Computed values

1. N_O in amorphous Ga-Zn oxide (Ga:Zn = 1:1), O site originally coordinated by Ga (1.89 Å) and three Zn (1.94, 1.97, 2.05 Å), EF at the CBM, referenced to ½N2 and ½O2: DD-PBE0 (remark: a learned potential made the glass; not checked against measurements, and a related check on crystals missed; one site in one model) E^f (q = +1) 6.80 eV, E^f (q = -1) 2.65 eV
2. reaction Ti(NH3)CpCl3* → Ti(NH3)CpCl2* + Cl* on N/Ti-terminated TiN(100): harmonic transition-state theory on optB88-vdW//rev-vdW-DF2 (remark: the same calculation in rev-vdW-DF2 missed its lab check on barriers) decadic logarithm of the forward rate coefficient in s⁻¹ at 200 °C 7.7, decadic logarithm of the forward rate coefficient in s⁻¹ at 300 °C 8.7, decadic logarithm of the forward rate coefficient in s⁻¹ at 400 °C 9.3, log10 of the reverse rate constant in s⁻¹ at 300 °C, per site at unit coverages 9.0